{"formula": "the gas-phase reaction CoCp(CO)(OH2) → CoCp(OH2) + CO", "xc": "ωB97M-V//PBE0-D3(BJ)", "remark": "this method missed its lab check; a ground state's spin is unsure", "bond dissociation energy at 298 K (as an enthalpy) [kJ mol⁻¹]": 121.9, "reaction free energy at 298 K and 1 bar [kJ mol⁻¹]": 78, "reaction free energy at 500 K and 1 bar [kJ mol⁻¹]": 48, "reaction free energy at 700 K and 1 bar [kJ mol⁻¹]": 18}
{"formula": "reduced-density amorphous InGaZnO4 (ρ = 5.24 g cm⁻³)", "case": "O atom (bonded to 1 In, 1 Ga and 1 Zn; 3.72 Å from the defect) at interstitial H (charge -1; as H on metal; nearest metals Zn at 1.7 Å, Zn at 1.8 Å, Ga at 3.3 Å, In at 3.5 Å and In at 3.6 Å)", "xc": "HSE06 on r2SCAN geometries", "remark": "such values missed their lab check; a learned potential made the glass; usually not the lowest form at this charge; includes a lasting rearrangement of the glass", "C_Q (e²qQ/h) of ¹⁷O [MHz]": 4.51}
{"formula": "β-trisilicon tetranitride", "case": "P incorporated on the N sublattice, 6h N site, charge +1, 1 unpaired electron, no free-carrier scattering, 1e20 defects/cm³, averaged over directions", "xc": "r2SCAN + T-matrix and Boltzmann transport", "remark": "this method missed its lab check on dopants that give free carriers; the defect's scattering is probably a little low; leaves out scattering by the defect's spin or reorientation; this method makes the pure crystal's conductivity far too high", "lattice thermal conductivity at room temperature with a boundary scattering length of 20 nm [W/m·K]": 17.9, "lattice thermal conductivity at room temperature with a boundary scattering length of 100 nm [W/m·K]": 33.3, "lattice thermal conductivity at room temperature with a boundary scattering length of 1000 nm [W/m·K]": 51.4}
{"formula": "elemental silicon", "case": "interstitial Al, 1E20 defects/cc, defect charge +1, free-carrier scattering off", "xc": "PBEsol (partly with r2SCAN force constants) + T-matrix and Boltzmann transport", "remark": "the same calculation in r2SCAN missed its lab check on dopants that give free carriers; from a small supercell, whose images affect the defect strongly", "relative lowering of the 300 K lattice thermal conductivity [%]": 33, "Δ(1/κ) at room temperature [m K/kW]": 3.7}
{"formula": "surface reaction Rh(CH2CHCH2)3(a) → Rh(CH2CHCH2)2(a) + CH2CHCH2(a) on Si-terminated MnP-structured RhSi(011) (axes b < a < c)", "xc": "RPBE//rev-vdW-DF2", "remark": "this method puts whole depositions too far uphill", "ΔE_rxn (species adsorbed separately) [eV]": -1.60}
{"formula": "gaseous ReF5", "xc": "r2SCAN-D4//PBE0-D3(BJ)", "energy of the broken-symmetry singlet relative to the triplet [kJ mol⁻¹]": 34.3}
{"formula": "FSG (SiOF) with 7 at.% F (modeled as Si36F8O68)", "case": "reaction Si-F + HF → Si-F + HF of one molecule with one Si-F bond, at one 1.58 Å bond picked for a low transition state, with the attacked Si bonded to F at 1.58, O at 1.60, O at 1.61 and O at 1.61 Å, and the leaving F to Si at 1.58 Å, the 1st of 2 such, in the product", "xc": "r2SCAN+rVV10", "remark": "the glass is a bond-switching model", "net Bader charge of the silicon atom under attack [e]": 3.28, "Bader charge of the fluorine from the molecule [e]": -0.84}
{"formula": "intermediate in the aqueous cleavage of the Zn-O bond of Zn(OH)(H2O)2-OIn(OH)2(H2O) (a cluster model of an oxide of In, Ga, Zn or Sn, such as IGZO or ITO) by H3PO4", "case": "3 further explicit waters, etchant at 1 mol/L, a path on which the metal first binds the new group; at this point: with the bond whole and a new group other than water on the metal", "xc": "ωB97M-V/SMD//B3LYP-D4", "Zn-O Wiberg bond order (bond to the leaving group)": 0.17, "IAO charge on the central Zn atom [e]": 1.57, "IAO-derived partial atomic charge on the O being displaced [e]": -1.03}
{"formula": "ionization equilibrium [Ni(C2H7O7P2)(H2O)5]⁺ ⇌ H⁺ + [Ni(C2H6O7P2)(H2O)4] + H2O in aqueous media", "case": "ligand, in any protonation state: 1-hydroxyethane-1,1-diphosphonate", "xc": "PBE0-D3(BJ)/SMD//B3LYP-D4 with 12 explicit outer waters", "remark": "the same calculation in ωB97M-V/SMD missed its lab check; the method's mean absolute error on like measurements is 2.2 log units", "acidity constant pK_a at 25 °C": -2.7}
{"formula": "4H-carborundum", "sg": "P63mc", "case": "P incorporated on the Si sublattice, 4H phase, silicon k position, q = +1, 1×10²⁶ defects/m³, no scattering by free electrons or holes", "xc": "PBEsol (partly with r2SCAN force constants) + T-matrix and Boltzmann transport", "remark": "the same calculation in r2SCAN missed its lab check on dopants that give free carriers", "average defect scattering rate of 2 THz phonons from mass contrast alone [ns⁻¹]": 0.00088, "average defect scattering rate of 3 THz phonons from mass contrast alone [ns⁻¹]": 0.0047, "average defect scattering rate of 4 THz phonons from mass contrast alone [ns⁻¹]": 0.016, "average defect scattering rate of 6 THz phonons from mass contrast alone [ns⁻¹]": 0.12, "average defect scattering rate of 8 THz phonons from mass contrast alone [ns⁻¹]": 0.85, "average defect scattering rate of 12 THz phonons from mass contrast alone [ns⁻¹]": 1.8}
{"formula": "a-Ta2O5 functionalized with OH at 4.7 groups/nm²", "case": "surface O atom (bonded to H and Ta; donating an H bond to O; 1.2 Å below the surface's top heavy atom; one of 3 alike)", "xc": "r2SCAN on r2SCAN+rVV10 geometries", "remark": "one small patch, and a learned potential made the glass; the surface is metastable, as it has a lower form", "Bader atomic charge q(O) in the electronic ground state [e]": -1.25, "Bader atomic charge q(O) in the core-hole final state, hole charge counted [e]": -0.93, "range of initial-state O 1s core-level shifts among like atoms (max − min) [eV]": 0.54}
{"formula": "the gas-phase abstraction SiH(CH3)3 + OH → SiH(CH2)(CH3)2 + H2O", "xc": "transition-state theory with Eckart tunneling on r2SCAN-D4//ωB97X-D3(BJ)", "base-10 logarithm of the limiting high-pressure rate constant k_∞ in cm³ molecule⁻¹ s⁻¹ at 100 °C": -9.5, "base-10 logarithm of the limiting high-pressure rate constant k_∞ in cm³ molecule⁻¹ s⁻¹ at 200 °C": -10.0, "base-10 logarithm of the limiting high-pressure rate constant k_∞ in cm³ molecule⁻¹ s⁻¹ at 300 °C": -10.3, "base-10 logarithm of the limiting high-pressure rate constant k_∞ in cm³ molecule⁻¹ s⁻¹ at 400 °C": -10.6}
{"formula": "bare Ru(0001)", "case": "ordered monolayer of the carboxylic acid C5H10O2 (R-COOH → RCOO* + ½ H2, R = butyl), 3.97 molecules per nm², 1 per cell", "xc": "r2SCAN+rVV10 on rev-vdW-DF2 geometries", "remark": "this kind of calculation missed its lab check; such changes were mostly too negative", "WF shift vs. uncoated substrate [eV]": -1.66}
{"formula": "In-Ga-Zn oxide (amorphous, 2:2:1 metal atomic ratio)", "case": "In atom (with a share of the trapped electrons; neighbours O at 2.06, 2.13 and 2.32 Å; nearest metal In at 2.83 Å; 2.84 Å from the defect) at interstitial H (charge -1; as a hydroxyl; nearest metals Ga at 2.4 Å, Zn at 2.4 Å, Ga at 2.6 Å, In at 2.8 Å and Zn at 2.9 Å)", "xc": "r2SCAN meta-GGA", "remark": "a learned potential made the glass; it may ionize in a larger cell; metals trap two of the electrons, and in HSE06 such forms are almost never as stable as charge +1", "increase in s-electron count within the atomic sphere relative to the same atom without the defect": 0.19}
{"formula": "shorted FeCAP made of (111)-oriented Pca21 Hf0.5Zr0.5O2 and Ru(0001) electrodes", "case": "6 cation planes thick, ordered alloy, hcp Ru strained to fit the film, abrupt single-domain model, polarization counted from cubic fluorite, with 1/2 O added for each outermost cation at its top interface, polarized away from the top interface, at the interface that the polarization points toward", "xc": "r2SCAN+rVV10", "remark": "not checked against measurements", "interplanar distance from the film's interfacial cation layer to the nearest electrode plane [Å]": 2.83, "electrode rumpling (first atomic layer) [Å]": 0.16, "areal Bader charge density of the nearer half of the electrode [e/nm²]": -0.62, "⟨q_Bader⟩ of the film's outermost O atoms [e]": -1.27, "furthest extent of the film's oxygen beyond its last cation layer towards the electrode [Å]": 0.81}
{"formula": "amorphous SiO2 with 4.1 OH per 100 Å² of surface", "case": "tetrakis(ethylmethylamido)hafnium adsorbed on a full inhibitor layer of (dimethylamino)trimethylsilane (bound by SiMe3(NMe2) + H* → SiC3H9* + C2H7N; 2.8 per nm²), at a gas pressure of 10 Pa, in a 1.45 nm² simulation cell", "xc": "transition-state theory on r2SCAN+rVV10", "remark": "not checked against measurements; one patch of a glass that a learned potential made; the slab has a lower form; with estimated vibrations", "log₁₀ of the equilibrium fractional surface coverage of the undissociated molecule at 250 °C, reactions excluded": -10.3}
{"formula": "adsorbed H2O on Ir(111) with preadsorbed O at 9.7 atoms/nm²", "case": "simulation cell of 1.03 nm² in the surface plane", "xc": "r2SCAN+rVV10//rev-vdW-DF2", "remark": "the same calculation in rev-vdW-DF2 missed its lab check on clean surfaces; the layer rearranges into a higher form than its reference, and a lower one may exist; the search may have missed a lower arrangement of the layer", "chemisorption or physisorption energy (negative if bound) [eV]": -0.54, "adsorption energy penalty vs. the clean surface (positive = weaker binding) [eV]": 0.16}
{"formula": "gas-phase reaction Ti(NH2)(NMe2)3 → Ti(NMe2)3 + NH2", "xc": "CCSD(T)//PBE0-D3(BJ)", "remark": "not checked against measurements", "bond dissociation energy at 298 K (as an enthalpy) [kJ mol⁻¹]": 388.2}
{"formula": "wurtzite Ga0.75Sc0.25N alloyed with Lu at 12.5% of the cation sites", "case": "zero pressure, one Ga30Sc12Lu6N48 SQS", "xc": "r2SCAN+rVV10", "remark": "not checked against measurements", "v_L along c at constant D [km s⁻¹]": 6.29}
{"formula": "reaction ZnCl2(PH3)(g) + e⁻ → ZnCl(PH3)⁺(g) + Cl(g) + 2e⁻", "xc": "r2SCAN-D4//ωB97X-D3(BJ)", "remark": "not checked against measurements", "thermochemical threshold E_th(0 K) [eV]": 10.75}
{"formula": "amorphous hydrogenated silicon carbonitride (a-SiCN:H) containing 39 at.% hydrogen (Si36N22C28H54 model)", "case": "one Ar atom, at the diffusion bottleneck of one supercell, ring containing 12 Si, 5 C and 7 N, centred 1.4 Å from the nearest atom of the undistorted network, closest approach Ar···H 2.29 Å", "xc": "transition-state theory on r2SCAN+rVV10", "remark": "not checked against measurements; the glass is a bond-switching model; uncertain by an order of magnitude or more; a real film may be far more permeable", "log10 of that cell's dilute-gas permeability in mol/(m s Pa) at 25 °C": -43.8, "log10 of that cell's dilute-gas permeability in mol/(m s Pa) at 200 °C": -32.8, "log10 of that cell's dilute-gas permeability in mol/(m s Pa) at 400 °C": -27.3}
{"formula": "gas-phase electron-impact dissociative ionization Re(O)H + e⁻ → O⁺ + ReH + 2e⁻", "xc": "r2SCAN-D4//ωB97X-D3(BJ)", "remark": "not checked against measurements; includes a large, rough spin-orbit shift; a ground state's spin is unsure", "thermochemical threshold E_th(0 K) [eV]": 20.54}
{"formula": "isolated neutral N–La atom pair", "case": "zero of energy at infinitely separated atoms, lowest electronic state obtained", "xc": "scalar-relativistic ωB97M-V", "remark": "not checked against measurements", "interaction energy ΔE_int at 0.5 Å [eV]": 776.6, "interaction energy ΔE_int at 0.6 Å [eV]": 440.9, "interaction energy ΔE_int at 0.7 Å [eV]": 266.8, "interaction energy ΔE_int at 0.8 Å [eV]": 165.7, "interaction energy ΔE_int at 0.9 Å [eV]": 100.6, "interaction energy ΔE_int at 1 Å [eV]": 57.85}
{"formula": "bare W(110) slab", "case": "reaction Hf(NMe2)4 → C8H23HfN4* + H* (by C-H scission; Hf(NMe2)4 = tetrakis(dimethylamido)hafnium) at a full inhibitor layer of isopropanol (bound by iPrOH → C3H7O* + ½ H2; 4.0 per nm²), lateral cell area: 1.48 nm²", "xc": "rev-vdW-DF2//r2SCAN+rVV10", "remark": "not checked against measurements; other bonds change too", "energy of the adsorbed products relative to the separated reactants [eV]": -0.24}
{"formula": "substrate-free ZrO2 film with a thickness of 6 cation layers, cut parallel to the (100) plane of the polar Pca21 crystal", "case": "polar axis [001], bare (1×2) slab, 2 Y on Zr sites and 1 oxygen vacancy per 51 Å², dopants in the 2nd cation layer", "xc": "one-shot HSE06 on r2SCAN+rVV10 orbitals and geometries", "remark": "the same calculation in r2SCAN+rVV10 missed its lab check; the doped film is only metastable; the doped film is only metastable with the dopants in the middle", "E_seg(Y) relative to the slab's central layers (negative means segregation is preferred) [eV per Y]": -0.103}
{"formula": "IrAl", "sg": "Pm-3m", "case": "interstitial P, P incorporated from PH3 with loss of H2, at its preferred site coordinated to 2 Al and 4 Ir", "xc": "RPBE on rescaled r2SCAN geometries", "remark": "not checked against measurements; the real crystal is probably full of vacancies, unlike this ideal one; the small cell strains the interstitial, raising its energy", "solution energy without ZPE correction [eV]": 6.15, "solution energy including r2SCAN zero-point energy [eV]": 6.01}
{"formula": "Ge-Ge bond breaking by HF in aqueous germanium etching (cluster model GeH2(GeH3)-GeH3)", "case": "extra explicit H2O: 3, etchant: 1 mol/L, pathway: direct, no adduct", "xc": "DLPNO-CCSD(T)/CBS//B3LYP-D4 plus ωB97M-V/SMD solvation", "remark": "this method missed its lab check; ωB97M-V's barriers for Ge and SiGe are far above those from measured etch rates", "Gibbs free energy barrier at 25 °C (largest rise from the reactants or any preceding minimum) [kJ mol⁻¹]": 179.1, "common logarithm of the transition-state theory (TST) rate per bond per second in 1 molar etchant at 25 °C": -18.6}
{"formula": "In-Ga-Zn oxide (amorphous, 3:1:1 metal atomic ratio)", "case": "In atom (bonded to 5 O; to 6 O without the defect; 2.72 Å from the defect) at an O vacancy holding two H (charge +2; as one H on metal and a hydroxyl; the missing O was bonded to 3 In; nearest metals In at 1.8 Å, In at 2.5 Å, In at 2.7 Å, Zn at 3.3 Å and In at 3.5 Å)", "xc": "HSE06 on r2SCAN geometries", "remark": "such values missed their lab check, which had only other elements; a learned potential made the glass", "C_Q (e²qQ/h) of ¹¹⁵In [MHz]": 378}
{"formula": "gas-phase reaction InBr3(PMe3) → InBr3 + PMe3", "xc": "a collision-limit estimate on r2SCAN-D4//PBE0-D3(BJ)", "remark": "not checked against measurements", "log10(k∞,max/s⁻¹) at 200 °C": 2.7, "log10(k∞,max/s⁻¹) at 300 °C": 5.4, "log10(k∞,max/s⁻¹) at 400 °C": 7.3}
{"formula": "amorphous In-Ga-Zn oxide (In:Ga:Zn = 2:1:3)", "case": "O atom (bonded to 3 In and 1 Zn; 2.99 Å from the defect) at interstitial H (charge -1; as a hydroxyl; nearest metals Zn at 2.5 Å, Zn at 2.6 Å, In at 2.7 Å, In at 2.9 Å and Zn at 2.9 Å)", "xc": "HSE06 on r2SCAN geometries", "remark": "such values missed their lab check; a learned potential made the glass; it may ionize in a larger cell; metals trap two of the electrons, and in HSE06 such forms are almost never as stable as charge +1", "C_Q (e²qQ/h) of ¹⁷O [MHz]": -2.64}
{"formula": "shorted SrRuO3(001)/PbTiO3(001)/SrRuO3(001) MFM stack (tetragonal P4mm ferroelectric, RuO2 electrode termination)", "case": "17 cation planes thick, ending in PbO, cubic perovskite SrRuO3 strained to fit the film, abrupt single-domain model, with Ba in place of all the outermost cations at its top interface, polarized away from the top interface", "xc": "PBEsol on r2SCAN+rVV10 geometries", "remark": "the same calculation in HSE06 missed its lab check; sensitive to spin; a band edge is near the Fermi level in r2SCAN+rVV10, so carriers may spill into the film", "n-type Schottky barrier with polarisation pointing away from the interface [eV]": 1.25, "electron Schottky barrier height with polarization pointing toward the interface [eV]": -0.06, "hole barrier Φ_h at the interface with negative bound polarization charge [eV]": 0.37, "Schottky barrier for holes Φ_Bp (P toward the contact) [eV]": 1.68}
{"formula": "bare Ru(0001) versus methylated amorphous SiO2 (a model of SiOCH), with 2.8 Si-CH3 and 1.4 OH per nm²", "case": "initial uptake of tricarbonyl(trimethylenemethane)ruthenium after the inhibitor thiophene (100 Pa; a full layer wherever it stays), precursor at 10 Pa", "xc": "transition-state theory on r2SCAN+rVV10 (no better than guessing on published processes)", "remark": "this method missed its lab check on sticking probabilities; first steps on ideal surfaces, not a film's selectivity; one patch of a glass that a learned potential made; the limits are for a further step that takes 1 s or no time; the slab may have a lower form; this approach missed its lab check on selectivity; uptake on Ru(0001) may be too high; uptake on SiOCH may be too low", "lower bound on the base-10 logarithm of the uptake rate on Ru(0001) relative to SiOCH at 250 °C": 6.9, "lower bound on the base-10 logarithm of the uptake rate on Ru(0001) relative to SiOCH at 350 °C": 4.1, "upper limit of log10(R_Ru(0001)/R_SiOCH) for uptake at 250 °C": 8.3, "upper limit of log10(R_Ru(0001)/R_SiOCH) for uptake at 350 °C": 9.1}